Ba2SrTaO6 [P21/c], K substituting for Sr, 1 in 4 by HSE12 -> density of states within about 0.4 eV of the Fermi level 0.376 states/eV per atom
Fe [#166], (0001)-oriented surface, film thickness 7.7 Å by r²SCAN+SOC (remark: doubtful) -> work function 5.0 eV [experiment: Fe (Im-3m): work function = 4.81 eV]
As2 P1 Te3 Y6 [#2], substitutional Cl impurity at the Te site (Cl_Te) (site 2 of 2), 1/9 substitution by r2SCAN meta-GGA -> substitution energy 0.0 eV
LaPt2Zn2 [I4/mmm], (100) surface, 6.0 Å film by r2SCAN meta-GGA (remark: doubtful) -> density of states within about 0.2 eV of the Fermi level 0.322 states/eV per atom
C3 Nb2 Si1 V2 [#156], substitutional Ti impurity at the vanadium site (Ti_V) (site 3 of 4), 25% Ti doping by HSE06 hybrid DFT -> density of states within about 0.4 eV of the Fermi level 0.364 states/eV per atom
Ba1 S3 [#41], (100)-oriented surface, film thickness 6.8 Å by DFT (PBEsol) -> electron affinity 3.4 eV
ferroelectric LiNbO3 [#161], substitutional In impurity at the Nb site (In_Nb), 1/8 substitution by DFT (PBEsol) -> net spin moment of the cell 2 μB, largest spin moment on one atom 0.375 μB
Au3 Pd1 [#194], (0001)-oriented surface, film thickness 9.4 Å by MS0 (remark: doubtful) -> work function 5.3 eV
Cr1 Fe1 Pd6 [#123] by r2SCAN meta-GGA -> volume 15 Å³/atom
Co6 Ti5 Zn1 [#71], (001)-oriented surface, film thickness 12.4 Å by r2SCAN meta-GGA (remark: doubtful) -> work function 4.5 eV
Al1 Fe1 Sc1 [#38] by r2SCAN meta-GGA -> lattice constant a 8.432 Å, lattice constant b 5.201 Å, lattice constant c 8.868 Å
Ca1 Cu1 La1 Te3 [#11], (010)-oriented surface, film thickness 8.6 Å by HSEsol -> ionization potential 5.2 eV
Cs1 K1 Na2 Te2 [#164], (10-10)-oriented surface, film thickness 9.3 Å by HSE12 -> calculated smallest direct gap 2.190 eV
NaNiAsO4 [R-3] by r2SCAN meta-GGA -> largest spin moment on one atom 1.689 μB
Au2 Rh6 Ti1 [#71] by r2SCAN meta-GGA -> mean distance from Au to its 12 nearest neighbours 2.778 Å
H4 La2 Te1 [#166], substitutional P impurity at the Te site (P_Te), 14.3% P doping by SCAN+rVV10 -> net spin moment of the cell 1 μB, largest spin moment on one atom 0.252 μB